Computed values

Within harmonic transition-state theory on r²SCAN+rVV10//rev-vdW-DF2, H loss from adsorbed CH$_{3}$OH to give CH$_{3}$O* and H* on Ir(111) after preadsorption of 1.9 C5H5 per nm² (slab area 1.61 × 10⁻¹⁴ cm² per cell) (remark: the same calculation in rev-vdW-DF2 missed its lab check on clean surfaces' barriers; the layer has a lower arrangement that the search missed; any barrier to entering the layer is left out) is found to have a log10 of the reactive uptake coefficient at 300 °C, excluding site blocking by the layer of -2.3.

IrCl(CO)$_{3}$* → IrCl(CO)$_{2}$* + CO* on C$_{2}$H$_{5}$-precovered (3.9 nm⁻²) Al/Ir-terminated IrAl(110) (slab area 1.02 × 10⁻¹⁴ cm² per cell) was studied in harmonic transition-state theory on rev-vdW-DF2 (remark: this method missed its lab check on clean surfaces' barriers; any barrier to entering the layer is left out; may be too fast, as any rise to the separated fragments isn't counted), where its log10 of the reactive uptake coefficient at 300 °C, excluding site blocking by the layer equals 0.0.

Within harmonic transition-state theory on RPBE//rev-vdW-DF2, the reaction Al(CH$_{3}$CH(CH$_{2}$)CH$_{3}$)3* → Al(CH$_{3}$CH(CH$_{2}$)CH$_{3}$)2* + CH$_{3}$CH(CH$_{2}$)CH$_{3}$* on Al/Sc-terminated Al$_{3}$Sc(111) precovered with 6.9 Cl per nm² (slab area 2.03 × 10⁻¹⁴ cm² per cell) (remark: the layer rearranges into a higher form than its reference, and a lower one may exist; any barrier to entering the layer is left out; may be too fast, as any rise to the separated fragments isn't counted) is found to have a log10 of the reactive uptake coefficient at 300 °C, excluding site blocking by the layer of -22.4.

the reaction Rh(hfac)(CO)$_{2}$* → Rh(CF$_{3}$C(O)CC(CF$_{3}$)O)(CO)$_{2}$* + H* on Rh(111) precovered with 7.6 O per nm² (1.57 nm² cell, hfac: hexafluoroacetylacetonate) was studied in harmonic transition-state theory on RPBE//rev-vdW-DF2 (remark: the layer has a lower arrangement that the search missed; the barrier may be too high, as the path starts above the reactants' lowest state; the surface itself rearranges; the layer rearranges into a higher form than its reference, and a lower one may exist; the search may have missed a lower arrangement of the layer; may be too fast, as any rise to the separated fragments isn't counted), where its log10 of the reactive uptake coefficient at 300 °C, excluding site blocking by the layer equals -38.8.

Within harmonic transition-state theory on RPBE//rev-vdW-DF2, HCHO(ads) → HCO(ads) + H(ads) on Mo(110) at a Br precoverage of 6.2 nm⁻² (slab area 1.12 × 10⁻¹⁴ cm² per cell) (remark: any barrier to entering the layer is left out) is found to have a log10 of the reactive uptake coefficient at 300 °C, excluding site blocking by the layer of -0.4.

WO$_{2}$Cl$_{2}$(ads) → WO$_{2}$Cl(ads) + Cl(ads) on WSi$_{2}$(112) (tetragonal, Si termination, W precoverage 18.5 nm⁻²) (slab area 1.24 × 10⁻¹⁴ cm² per cell) was studied in harmonic transition-state theory on rev-vdW-DF2 (remark: this method missed its lab check on clean surfaces' barriers; the surface itself rearranges; the layer is metastable; may be too fast, as any rise to the separated fragments isn't counted), where its log10 of the probability of reaction per surface impingement from the gas at 300 °C equals 0.0.

the dissociation of adsorbed CH$_{3}$OH into CH$_{2}$OH* and H* on Ru(10$\bar{1}$5) bearing 1.2 2,4-dimethylpentadienyl per nm² (1.69 nm² cell, dmpd: 2,4-dimethylpentadienyl) was studied in harmonic transition-state theory on RPBE//rev-vdW-DF2 (remark: any barrier to entering the layer is left out), where its log10 of the reactive uptake coefficient at 300 °C, excluding site blocking by the layer equals -6.8.

Within harmonic transition-state theory on RPBE//rev-vdW-DF2, MoF$_{5}$* dissociation to MoF$_{4}$* + F* on the (112) face of Si-terminated tetragonal MoSi$_{2}$ carrying 6.5 CH$_{3}$ per nm² (slab area 1.24 × 10⁻¹⁴ cm² per cell) (remark: the layer has a lower arrangement that the search missed; the saddle has no imaginary mode on a rigid slab; the surface itself rearranges; the layer rearranges into a higher form than its reference, and a lower one may exist; may include a further rebuilding of the surface; may be too fast, as any rise to the separated fragments isn't counted) is found to have a log10 of the reactive uptake coefficient at 300 °C, excluding site blocking by the layer of -20.6.

Within harmonic transition-state theory on optB88-vdW//rev-vdW-DF2, the reaction Cu(P(CH3)3)(acac)* → Cu(acac)* + P(CH3)3* on Al-terminated θ-CuAl2(001) precovered with 16.4 H per nm² (1.83 nm² cell, acac: acetylacetonate) (remark: the same calculation in rev-vdW-DF2 missed its lab check on clean surfaces' barriers; the saddle has no imaginary mode on a rigid slab; the surface itself rearranges; the layer rearranges into a higher form than its reference, and a lower one may exist; may include a further rebuilding of the surface; may be too fast, as any rise to the separated fragments isn't counted) is found to have a log10 of the reactive uptake coefficient at 300 °C, excluding site blocking by the layer of 0.0.

the elementary step RuCl2(CO)3* ⟶ RuCl2(CO)2* + CO* on RuAl(100) (Al termination) precovered with 5.6 CH3/nm² (A = 1.07 nm²) was studied in harmonic transition-state theory on RPBE//rev-vdW-DF2 (remark: the layer rearranges into a higher form than its reference, and a lower one may exist; any barrier to entering the layer is left out; may be too fast, as any rise to the separated fragments isn't counted), where its log10 of the reactive uptake coefficient at 300 °C, excluding site blocking by the layer equals -12.1.

SiH$_{4}$* → SiH$_{3}$* + H* on CoSi$_{2}$(111), Si-terminated, 6.3 CH$_{2}$CHCH$_{2}$ nm⁻² precoverage (slab area 1.12 × 10⁻¹⁴ cm² per cell) was studied in harmonic transition-state theory on optB88-vdW//rev-vdW-DF2 (remark: the same calculation in rev-vdW-DF2 missed its lab check on clean surfaces' barriers; the barrier may be too high, as the path starts above the reactants' lowest state; the surface itself rearranges; the layer rearranges into a higher form than its reference, and a lower one may exist; the search may have missed a lower arrangement of the layer; the barrier may be too low, as DFT didn't follow the whole path), where its log10 of the reactive uptake coefficient at 300 °C, excluding site blocking by the layer equals -19.2.

the decomposition of adsorbed SiH$_{3}$Cl to adsorbed SiH$_{2}$Cl and adsorbed H on silicon-terminated C54 TiSi$_{2}$(111) with 8.8 preadsorbed bromine atoms per square nanometer (slab area 1.36 × 10⁻¹⁴ cm² per cell) was studied in harmonic transition-state theory on r²SCAN+rVV10//rev-vdW-DF2 (remark: the same calculation in rev-vdW-DF2 missed its lab check on clean surfaces' barriers; the layer has a lower arrangement that the search missed; the barrier may be too high, as the path starts above the reactants' lowest state; the surface itself rearranges; counts from the reactant's rearranged layer; the top may be too high, as its layer is in a higher form than the reactant's; the search may have missed a lower arrangement of the layer; may include a further rebuilding of the surface; the layer is metastable), where its log10 of the reactive uptake coefficient at 300 °C, excluding site blocking by the layer equals -19.5.

Within harmonic transition-state theory on RPBE//rev-vdW-DF2, the reaction AlH(CH3)2* → Al(CH3)2* + H* on Al-terminated Al3Ti(110) precovered with 15.0 F per nm² (1.4 nm² cell) (remark: the layer has a lower arrangement that the search missed; the saddle has no imaginary mode on a rigid slab; the surface itself rearranges; may include a further rebuilding of the surface; any barrier to entering the layer is left out) is found to have a log10 of the reactive uptake coefficient at 300 °C, excluding site blocking by the layer of -6.7.

Within harmonic transition-state theory on rev-vdW-DF2, the reaction SiH3N(CH3)2* → N(CH3)2* + SiH3* on Ru/Si-terminated CsCl-type RuSi(110) precovered with 7.2 Cl per nm² (slab area 0.97 × 10⁻¹⁴ cm² per cell) (remark: this method missed its lab check on clean surfaces' barriers; the barrier may be too high, as the path starts above the reactants' lowest state; the layer rearranges into a higher form than its reference, and a lower one may exist; only an estimate, as no saddle converged; may be too fast, as any rise to the separated fragments isn't counted) is found to have a log10 of the reactive uptake coefficient at 300 °C, excluding site blocking by the layer of -21.3.

the transfer of one chlorine atom from RhCl(CO)$_{2}$* to the surface, leaving Rh(CO)$_{2}$*, on Al/Rh-terminated RhAl(110) with Rh preadsorbed at an areal density of 15.8 nm⁻² (slab area 1.01 × 10⁻¹⁴ cm² per cell) was studied in harmonic transition-state theory on rev-vdW-DF2 (remark: this method missed its lab check on clean surfaces' barriers; may be too fast, as any rise to the separated fragments isn't counted), where its log10 of the probability of reaction per surface impingement from the gas at 300 °C equals 0.0.

Within harmonic transition-state theory on optB88-vdW//rev-vdW-DF2, the dissociation of adsorbed TaCl$_{5}$ into adsorbed TaCl$_{4}$ and adsorbed Cl on the Al-terminated (110) surface of Al$_{3}$Ta precovered with 7.2 Cl per nm² (slab area 1.4 × 10⁻¹⁴ cm² per cell) (remark: the same calculation in rev-vdW-DF2 missed its lab check on clean surfaces' barriers; the barrier may be far too high, as the path may not begin at the reactant's lowest pose; the surface itself rearranges; counts from the reactant's rearranged layer; may include a further rebuilding of the surface; DFT didn't follow the whole path; may be too fast, as any rise to the separated fragments isn't counted) is found to have a log10 of the reactive uptake coefficient at 300 °C, excluding site blocking by the layer of -8.7.

SiHCl$_{3}$* → SiHCl$_{2}$* + Cl* on NiSi$_{2}$(111), Si-terminated, 5.2 CH$_{2}$CHCH$_{2}$ nm⁻² precoverage (slab area 1.15 × 10⁻¹⁴ cm² per cell) was studied in harmonic transition-state theory on optB88-vdW//rev-vdW-DF2 (remark: the same calculation in rev-vdW-DF2 missed its lab check on clean surfaces' barriers; the layer has a lower arrangement that the search missed; the surface itself rearranges; the search may have missed a lower arrangement of the layer; the barrier may be too low, as DFT didn't follow the whole path), where its log10 of the reactive uptake coefficient at 300 °C, excluding site blocking by the layer equals -16.8.

CoH(PF$_{3}$)$_{4}$* → CoH(PF$_{3}$)$_{3}$* + PF$_{3}$* on the Co/Si-terminated CoSi(100) surface with 20.5 preadsorbed Co atoms/nm² (slab area 1.56 × 10⁻¹⁴ cm² per cell) was studied in harmonic transition-state theory on r²SCAN+rVV10//rev-vdW-DF2 (remark: the same calculation in rev-vdW-DF2 missed its lab check on clean surfaces' barriers; the energy of spin polarization is rev-vdW-DF2's; the path may rise further; only an estimate, as no saddle converged; the slab's lower magnetic state isn't used; may be too fast, as any rise to the separated fragments isn't counted; further bonds break past the saddle), where its log10 of the probability of reaction per surface impingement from the gas at 300 °C equals 0.0.

Within harmonic transition-state theory on optB88-vdW//rev-vdW-DF2, the reaction NiCp(NO)* → Ni(Cp)* + NO* on Al/Ni-terminated NiAl(110) precovered with 3.0 (Cp) per nm² (slab area 1.64 × 10⁻¹⁴ cm² per cell) (remark: the same calculation in rev-vdW-DF2 missed its lab check on clean surfaces' barriers; any barrier to entering the layer is left out; may be too fast, as any rise to the separated fragments isn't counted) is found to have a log10 of the reactive uptake coefficient at 300 °C, excluding site blocking by the layer of 0.0.

Within harmonic transition-state theory on RPBE//rev-vdW-DF2, SiCl$_{4}$* → SiCl$_{3}$* + Cl* on Si-terminated PtSi(011) (b < a < c) with 17.7 Pt nm⁻² preadsorbed (slab area 1.58 × 10⁻¹⁴ cm² per cell) (remark: the saddle is mainly another motion than the bond's breaking; may be too fast, as any rise to the separated fragments isn't counted) is found to have a log10 of the probability of reaction per surface impingement from the gas at 300 °C of -10.2.